DFT results

Crystal	Space group	Case	Functional	Remark	Result	experimental value
cubic Ga4N3P	P-43m, no. 215	-	r²SCAN	doubtful: the gap is so narrow that the bands may be crossed or inverted	calculated minimum direct energy gap 0.127 eV	-
tetragonal HfSiSe4	I4_1/amd, no. 141	-	GGA-PBEsol	-	calculated minimum direct energy gap 0.898 eV	-
LaTeO3F	P-1	+0.5% uniaxial strain along [100]	HSE	-	calculated minimum direct energy gap 5.136 eV	-
hexagonal CuAgBa2Sb2	P-6m2, no. 187	-	HSE	-	calculated minimum direct energy gap 0.939 eV; hole effective mass m_h* harmonically averaged over directions 0.117 m₀; modulus of rigidity (Hill average) 29.68 GPa; Young's modulus (Voigt–Reuss–Hill average) 72.44 GPa; elastic modulus C11 98.86 GPa; elastic modulus C12 28.78 GPa	-
BeTe	P42/mnm	-	PBEsol+D3(BJ)	-	calculated minimum direct energy gap 2.039 eV	BeTe (F-43m): smallest direct gap = 4.1 eV (298 K)
Mg2Cd2HgSe5	Imm2	-	HSE	-	calculated minimum direct energy gap 1.904 eV	-
Mg2Zn3Te5	I-4m2	-	HSE12s	-	calculated minimum direct energy gap 2.538 eV	-
tetragonal ZnHgSe2	P-4m2, no. 115	P = 4.5 GPa	DFT-LDA	doubtful: the gap is so narrow that the bands may be crossed or inverted	calculated minimum direct energy gap 0.042 eV	-
rhombohedral TlLi2AsCl6	R-3, no. 148	-	evGW0@PBEsol	-	calculated minimum direct energy gap 4.771 eV	-
antiperovskite SnCa3O	Pm-3m, no. 221	-	r2SCAN0	-	calculated minimum direct energy gap 1.139 eV	-
tetragonal KRb2TeH	P4/mmm, no. 123	-	HSE	-	calculated minimum direct energy gap 3.477 eV	-
stibnite antimony sulfide	-	uniaxial strain ∥ [001]: +2%, transverse dimensions constant	PBEsol0	-	calculated minimum direct energy gap 2.711 eV	unstrained Sb2S3 (Pnma): smallest direct gap = 1.72 eV (single crystal, optical absorption)
rhombohedral RhKS2	R-3m, no. 166	-	r2SCANh	-	calculated minimum direct energy gap 2.208 eV	-
LiNbO3-type lithium tantalate	-	-	DD-r2SCANH	-	calculated minimum direct energy gap 5.966 eV	smallest direct gap = 4.9 eV (298 K)
trigonal WPbBaO6	P312, no. 149	-	HISS	-	calculated minimum direct energy gap 3.322 eV	-
tetragonal HgCd2Te3	P-4m2, no. 115	-	DD-RSH-CAM	-	calculated minimum direct energy gap 0.995 eV	-
hexagonal Y2CN2O2	P6_3/mmc, no. 194	uniaxial [0001] strain of +0.75%	HSE	-	calculated minimum direct energy gap 5.150 eV	-
monoclinic ScYSrTe4	P2/m, no. 10	-	DD-RSH-CAM	-	calculated minimum direct energy gap 1.486 eV	-
monoclinic MgGeP2O8	C2/m, no. 12	uniaxial [001] strain of +2%	HSE	-	calculated minimum direct energy gap 5.683 eV	-
monoclinic Zn3HgSe2Te2	Cm, no. 8	-	DD-r2SCANH	-	calculated minimum direct energy gap 1.143 eV	-
monoclinic LaHS2	P2_1/m, no. 11	-	HSE	-	calculated minimum direct energy gap 3.451 eV	-
trigonal NaRbAsH	P3m1, no. 156	in the unit cell of CsNaAsH	DSH	-	calculated minimum direct energy gap 1.872 eV	-
LiCuInAlTe4	I-4	+3% uniaxial strain along [110], other dimensions held	GGA-PBEsol	-	calculated minimum direct energy gap 1.041 eV	-
MgZrSe2	P63/mmc	-	evGW0@r2SCAN	-	calculated minimum direct energy gap 1.302 eV	-
K2InBiIBr5	P1	-	MS-B86bl	-	calculated minimum direct energy gap 1.437 eV	-
monoclinic strontium indate (SrIn2O4)	P2_1, no. 4	-	DSH	-	calculated minimum direct energy gap 4.175 eV	SrIn2O4 (tunnel structure, Pnma): band gap = 3.6 eV
Na2Pb2S3	C2/m	+1.5% uniaxial strain along [001], other dimensions held	HSE12	-	calculated minimum direct energy gap 2.352 eV	-
monoclinic Mo5S6Se4	Cm, no. 8	-	DSH	-	calculated minimum direct energy gap 1.997 eV	-
K3ClBr2	P-3m1	at 2 GPa	GGA-PBEsol	-	calculated minimum direct energy gap 4.708 eV	-
Cd2Hg3Te5	R3m	-3% biaxial strain in the (0001) plane	HSE	-	calculated minimum direct energy gap 0.413 eV	-
rhombohedral PbSrNa2I6	R3, no. 146	-	DSH	-	calculated minimum direct energy gap 5.186 eV	-
Ca2AsCl	P4/mmm	-	r2SCAN0	-	calculated minimum direct energy gap 1.677 eV	-